DFT results

Formula & Space group & System & Method & Remark & Substitutional energy [eV] \\
\hline
Ga₅Al₂As₆Sb & #160 & point defect Mg(Al) (next to 4 As), 1 in 6 & r2SCAN+rVV10+SOC & doubtful: it includes the strain energy of another functional's geometry & 0.57 \\
GeSe₂ (germanium(IV) selenide) & #12 & point defect Cl(Se), 1 in 24 & rVV10 & - & -0.33 \\
gamma-titanium monoaluminide & #123 & point defect Cu(Al), 1 in 16 & r2SCAN & - & 0.85 \\
MgTiZn & #129 & point defect Ca(Mg), 1 in 8 & HSE06 & - & 0.35 \\
BaLa₂PdO₅ & #127 & point defect In(Pd), 1 in 4 & SCAN+rVV10 & doubtful: it includes the strain energy of another functional's geometry & 1.24 \\
MnAl6 & Cmcm & Mo substituting for Mn, 1 in 4 & r2SCAN & - & 0.12 \\
ordered InTe₀.₅Se₀.₂₅S₀.₂₅ & #160 & point defect Si(In) (site 1 of 4), 1 in 16 & rVV10 & - & 1.34 \\
WTi₃C₄ & #139 & point defect Re(W), 1 in 4 & r2SCAN & - & 0.92 \\
ordered Ga₃.₅Al₀.₅N₃P & #156 & point defect S(P) (next to 1 Al and 3 Ga), 1 in 8 & r2SCAN & - & -0.45 \\
Ca₂Cu₃Ge & #194 & point defect Si(Ge), 1 in 6 & r2SCAN & - & 0.10 \\
C15 LaRh₂ & #227 & point defect Au(Rh), 1 in 16 & optPBE-vdW & doubtful: it includes the strain energy of another functional's geometry & -0.06 \\
NiSi (nickel monosilicide) & #59 & point defect Al(Ni), 1 in 16 & PET-OMat-S (machine-learned potential) & - & 1.93 \\